Computed values

| Compound | Space group | Case | Method | Remark | Result | expt. |
|---|---|---|---|---|---|---|
| nickel monoaluminide (NiAl) | R-3m, #166 | - | DFT-HSE06 | - | calculated E_gap 0.0 eV | NiAl (CsCl structure, Pm-3m): band gap = 0 eV (metallic, no gap) |
| SrMg2NiF8 | P2/m, #10 | parallel magnetic moments | DFT-HSE06 | - | largest on-site spin moment 1.767 Bohr magnetons | - |
| Tl2SnSeTe | P21/m, #11 | in the unit cell of K2SnSeTe | DFT-r2SCAN | - | refractive index n (λ = 589 nm) 3.913; k (589 nm) 1.195; refractive index n (λ = 193 nm) 0.853; k (193 nm) 1.586 | - |
| LiSrHfNbO6 | F-43m, #216 | - | SCAN | doubtful | directionally averaged hole effective mass (harmonic mean) 1.469 mₑ | - |
| Ti2TaV3C4 | P-3m1, #164 | pressurized to 12 GPa | DFT-HSE06 | - | volume 11 Å^3/atom | - |
| Mg2Hg2S3Te | R3m, #160 | - | DFT-PBEsol | without LO-TO splitting | maximum zone-center phonon frequency (no LO-TO splitting) 359 cm^-1 | - |
| GeSi8C | R3m | -4.5% uniaxial strain along [11-20], other dimensions held | SevenNet-l3i5 (machine-learned potential) | - | E_strain 15.74 meV/atom; σ (uniaxial, tension positive) -6.005 GPa | - |
| C8H14O6S2 | P-1, #2 | - | r²SCAN+D3(BJ) | - | formation enthalpy -0.5 eV atom⁻¹ | - |
| Y4V3GaO12 | P-1 | - | MACE-MPA-0 (machine-learned potential) | without LO-TO splitting | maximum zone-center phonon frequency (no LO-TO splitting) 695 cm^-1 | - |
| Cu3Sn2Sb | P4/mmm, #123 | - | DFT-r2SCAN | doubtful | D(E) averaged from about 0.2 eV below to about 0.2 eV above E_F 0.391 states/eV per atom | - |
| FeRu6Zn | P4/mmm, #123 | - | DFT-PBEsol | - | D(E) averaged from about 0.2 eV below to about 0.2 eV above E_F 1.194 states/eV per atom | - |
| Ga4Bi3Sb | I4mm, #107 | - | DFT-PBEsol | - | formation enthalpy 0.0 eV atom⁻¹ | - |
| Mg4Zr4CuPd7 | Cm | - | DFT-HSE06 | - | formation enthalpy -0.7 eV atom⁻¹ | - |
| AgCu2O4 | Imma | -0.5% biaxial strain in the (010) plane | DFT-PBEsol | - | spectral reflectance at 589 nm 39.90 %; refractive index n (λ = 589 nm) 2.605; k (589 nm) 2.083; refractive index n (λ = 193 nm) 1.531; k (193 nm) 1.339 | - |
| Pb3SnSeTe2S | Pmm2 | -0.8% biaxial strain in the (001) plane | DFT-HSE06 | doubtful: the cell may not be fully relaxed | c-axis lattice parameter 8.903 Å; ρ_calc 7.547 g cm⁻³; average nearest-neighbor distance 3.032 Å; d_min(Se–first shell) 2.978 Å; maximum first-shell bond length around selenium 3.133 Å; out-of-plane strain ε_⊥ for the (001) orientation 0.196 % | - |
| Ba2RhAu | R3m, #160 | - | TM | doubtful | mean carrier speed at the Fermi energy 1.787 10⁵ m/s | - |